Computed values

- orthorhombic hafnium palladium silicide Hf2PdSi2 in Immm: DFT (PBEsol) bulk modulus 173 GPa
- monoclinic iron gallium boride Fe2GaB2 in P2/m: r2SCAN meta-GGA calculated band gap 0.00 eV
- PtAuCuZn in Pmmm: SevenNet-l3i5 (machine-learned potential) bulk modulus 154 GPa
- cubic intermetallic MgY2Ag in Fm-3m: PBEsol+SOC volume 24.6 Å³ per atom
- orthorhombic Au2SiS3 in Cmc21: DFT (PBEsol) formation energy -0.30 eV per atom
- tetragonal hafnium nickel boride HfNi2B2 in I4/mmm: rVV10 density of states within about 0.2 eV of the Fermi level 0.552 states/eV per atom
- SrLiAs in P-6m2: HSE06 hybrid DFT density 3.895 g/cm³, mean distance to the nearest neighbour 2.800 Å, lattice constant a 4.389 Å, lattice constant c 4.332 Å, mean distance from the As site to its 3 nearest neighbours 2.534 Å
- hexagonal yttrium hafnium platinum germanide YHfPt4Ge2 in P-6m2: r2SCAN meta-GGA density 13.89 g/cm³, mean distance to the nearest neighbour 2.666 Å, lattice constant a 4.308 Å, lattice constant c 8.871 Å, mean distance from the Ge site to its 6 nearest neighbours 2.601 Å
- tetragonal intermetallic AgGa3 in P4/mmm: HSE06 hybrid DFT density of states within about 0.2 eV of the Fermi level 0.294 states/eV per atom, shear modulus (Hill average) 11.45 GPa, Young's modulus (Hill average) 32.42 GPa, elastic constant C11 101.7 GPa, elastic constant C12 36.65 GPa, elastic constant C13 47.34 GPa
- RbAgS in P4/nmm: TASK (remark: doubtful) hole mass (harmonic mean over directions) 1.104 m_e
- orthorhombic BaSrMg4Au2Ag2 in Amm2: HSE06 hybrid DFT formation energy -0.40 eV per atom
- rhombohedral Cd3MgS2Se2 in R3m: DFT (PBEsol) volume 25.8 Å³ per atom
- MgZrIrIn in F-43m: PET-OMat-S (machine-learned potential) (remark: without LO-TO splitting) highest zone-center phonon frequency 280 cm⁻¹
- rhombohedral Li3NbSeTe3 in R3m: AM05 (remark: doubtful: the gap is so narrow that the bands may be inverted) mean electron effective mass 0.62 electron masses
- trigonal In2Ga2As3Sb in P3m1, uniaxially strained by +1.6% along [1-100]: DFT-LDA volume 26.5 Å³ per atom
- tetragonal intermetallic Ti2Au in I4/mmm: r2SCAN meta-GGA volume 17.0 Å³ per atom
- CaInAlS4 in Cmcm: r2SCAN meta-GGA lattice constant a 7.556 Å, lattice constant b 11.59 Å, lattice constant c 7.732 Å, density 3.042 g/cm³, mean distance to the nearest neighbour 2.365 Å
- tetragonal intermetallic TiPtRhZn in I-4m2: DFT (PBEsol) density of states within about 0.2 eV of the Fermi level 0.351 states/eV per atom, mean Fermi velocity 5.898 10⁵ m/s, shear modulus (Hill average) 87.25 GPa, Young's modulus (Hill average) 230.8 GPa, elastic constant C11 286.1 GPa, elastic constant C12 179.1 GPa
- cubic cesium vanadium nitride CsVN2 in Fd-3m: HSE06 hybrid DFT calculated band gap 1.30 eV
- tetragonal intermetallic ScPt6Cu in P4/mmm: r2SCAN+SOC density of states within about 0.2 eV of the Fermi level 0.891 states/eV per atom
- Ba3TiSn2O9 in P-3m1: DFT (PBEsol) volume 13.5 Å³ per atom
- tetragonal Si3Ge2Sn in I-4m2: PET-MAD-S 1.6 (machine-learned potential) lowest optical phonon at the zone centre (negative if imaginary) 71.85 cm⁻¹, mean lattice thermal conductivity at 300 K 26.15 W/(m K), lattice thermal conductivity across the c axis at 300 K 31.41 W/(m K), mean lattice thermal conductivity at 300 K with a single isotope of each element 28.85 W/(m K)
- Ba2Au in I4/mmm: HSE06 hybrid DFT calculated band gap 0.00 eV
- orthorhombic intermetallic V5Pt in Cmmm: r2SCAN meta-GGA lowest optical phonon at the zone centre (negative if imaginary) 134.2 cm⁻¹
- rhombohedral Al3BP4 in R3m: HISS calculated band gap 2.18 eV
- tetragonal BaSb2O6 in P4/mmm: rev-vdW-DF2 density of states within about 0.2 eV of the Fermi level 0.242 states/eV per atom
- Zn2Ga2Sn2Bi5Sb in C2: PET-OMat-S (machine-learned potential) shear modulus (Hill average) 16.11 GPa, Young's modulus (Hill average) 41.78 GPa, highest zone-centre vibration of the computed cell 178.1 cm⁻¹, energy of mixing from ZnGaSnSb3 and ZnGaSnBi3 in the Imm2 structure -2.580 meV/atom, Poisson's ratio (Hill average) 0.296, longitudinal speed of sound in a polycrystal 2.896 km/s
- cubic sodium cadmium iridium hydride NaCdIrH6 in F-43m, at 5 GPa: DFT-LDA lowest optical phonon at the zone centre (negative if imaginary) 95.00 cm⁻¹
- rhombohedral intermetallic MgRh5 in R32, biaxial ε∥ = +1.2%, (0001) plane: HSE12s calculated band gap 0.00 eV
- cubic Al8P7As in F-43m: PET-MAD-S 1.6+D3(BJ) (machine-learned potential) (remark: without LO-TO splitting) highest zone-center phonon frequency 436 cm⁻¹
- CdZn3Si2O8 in R-3m: r2SCAN meta-GGA hole mass (harmonic mean over directions) 1.124 m_e
- rhombohedral zirconium sulfide ZrS2 in R-3m: r2SCAN0 calculated band gap 2.48 eV [lab value: ZrS2 (P-3m1): band gap 1.68 eV (n-type)]